Ag2MnGeS4 (I-4, #82) | HSE06, on the structure from r2SCAN | high-frequency dielectric constant 5.71